- B$_{4}$Cr$_{3}$LaO$_{12}$ (R32, #155): r2SCAN+U (remark: the magnetic order is undecided) net spin moment 0.45 Bohr magnetons per atom